Calculated properties

r²SCAN ΔSCF on r²SCAN+rVV10 geometries predicts that a surface Hf atom (bonded to 7 O; 1.8 Å below the adsorbate-free surface's top heavy atom) beside reacted CF3COOH (split into C2F3O2 (on Hf) and H (on O)) on hydroxylated monoclinic HfO2(-111), with 2.3 terminal OH and 2.3 bridging OH per nm² (coverage 0.76 per nm²) (remark: its lab check passed, but had no case like this; other products may be lower; less sure for a transition metal in a compound) has a Hf 4f7/2 CLS relative to the substrate component of 0.18 eV, an initial-state contribution to the Hf 4f7/2 core-level shift relative to the substrate peak of 0.07 eV and a core-hole screening contribution to the Hf 4f7/2 BE shift relative to the substrate signal of 0.11 eV.